- NaO3 (sodium ozonide) (space group #44): r²SCAN ∂Eg/∂p -15.2 meV/GPa, calculated V(dE_g/dV) 0.40 eV, calculated V(∂Eg^dir/∂V) 0.25 eV, slope of ln(magnetic moment) vs. ln(volume) 0.14, modulus of hydrostatic compression 26.5 GPa
- AlInSe3TeZn (space group #1): r²SCAN+rVV10 ∂Eg/∂p 17.6 meV/GPa, calculated V(dE_g/dV) -0.71 eV, calculated V(∂Eg^dir/∂V) -0.71 eV, modulus of hydrostatic compression 40.3 GPa
- CuF6MgSr (space group #163): r²SCAN ∂Eg/∂p -7.7 meV/GPa, calculated V(dE_g/dV) 0.56 eV, calculated V(∂Eg^dir/∂V) 0.50 eV, slope of ln(magnetic moment) vs. ln(volume) 0.00, modulus of hydrostatic compression 72.0 GPa
- AuIn5Se8 (space group #111): r²SCAN+rVV10 ∂Eg/∂p 30.7 meV/GPa, calculated V(dE_g/dV) -1.09 eV, calculated V(∂Eg^dir/∂V) -0.61 eV, modulus of hydrostatic compression 35.5 GPa
- C12H36Br2P4Tc (space group #121): r²SCAN+rVV10 ∂Eg/∂p -6.8 meV/GPa, calculated V(dE_g/dV) 0.07 eV, calculated V(∂Eg^dir/∂V) 0.07 eV, modulus of hydrostatic compression 10.8 GPa
- MgS (magnesium monosulfide) (space group #160): r²SCAN ∂Eg/∂p 85.9 meV/GPa, calculated V(dE_g/dV) -5.14 eV, calculated V(∂Eg^dir/∂V) -5.14 eV, modulus of hydrostatic compression 59.8 GPa; vs experimental value: MgS (Fm-3m): bulk modulus 78.9 GPa
- Cr10Ni3O18 (space group #147): r²SCAN+U ∂Eg/∂p 4.1 meV/GPa, calculated V(dE_g/dV) -0.90 eV, calculated V(∂Eg^dir/∂V) -0.90 eV, slope of ln(magnetic moment) vs. ln(volume) 0.25, modulus of hydrostatic compression 221 GPa
- AsMgSbSr2 (space group #36): r²SCAN+rVV10 ∂Eg/∂p -28.6 meV/GPa, calculated V(dE_g/dV) 1.15 eV, modulus of hydrostatic compression 40.1 GPa
- Ba2SrTe3 (space group P-3m1): r²SCAN+rVV10 ∂Eg/∂p -63.0 meV/GPa, calculated V(dE_g/dV) 2.13 eV, calculated V(∂Eg^dir/∂V) 1.96 eV, modulus of hydrostatic compression 33.7 GPa
- As2GdK3S8 (space group #15): r²SCAN+rVV10 ∂Eg/∂p -55.8 meV/GPa, calculated V(dE_g/dV) 1.01 eV, calculated V(∂Eg^dir/∂V) 1.04 eV, slope of ln(magnetic moment) vs. ln(volume) 0.00, modulus of hydrostatic compression 18.1 GPa
- Cs3In3O16P4 (space group #15): r²SCAN ∂Eg/∂p 84.5 meV/GPa, calculated V(dE_g/dV) -4.90 eV, calculated V(∂Eg^dir/∂V) -5.80 eV, modulus of hydrostatic compression 58.0 GPa
- Mg3V2O8 (magnesium orthovanadate) (space group #166): r²SCAN ∂Eg/∂p 1.0 meV/GPa, calculated V(dE_g/dV) -0.12 eV, calculated V(∂Eg^dir/∂V) -0.08 eV, modulus of hydrostatic compression 125 GPa
- La4N2Te3 (space group #62): r²SCAN+rVV10 ∂Eg/∂p -28.9 meV/GPa, calculated V(dE_g/dV) 1.55 eV, calculated V(∂Eg^dir/∂V) 1.97 eV, modulus of hydrostatic compression 53.7 GPa
- Cs2F6MoTl (space group #225): r²SCAN+U ∂Eg/∂p 72.9 meV/GPa, calculated V(dE_g/dV) -2.82 eV, calculated V(∂Eg^dir/∂V) -2.92 eV, slope of ln(magnetic moment) vs. ln(volume) 0.01, modulus of hydrostatic compression 38.7 GPa
- Cr2RhWO8 (space group Cmmm): r²SCAN+U ∂Eg/∂p -4.5 meV/GPa, calculated V(dE_g/dV) 1.05 eV, calculated V(∂Eg^dir/∂V) 0.81 eV, slope of ln(magnetic moment) vs. ln(volume) 0.53, modulus of hydrostatic compression 235 GPa
- Sc2V4O9 (space group P2/c): r²SCAN+U ∂Eg/∂p -8.8 meV/GPa, calculated V(dE_g/dV) 1.83 eV, calculated V(∂Eg^dir/∂V) 1.83 eV, slope of ln(magnetic moment) vs. ln(volume) 0.24, modulus of hydrostatic compression 207 GPa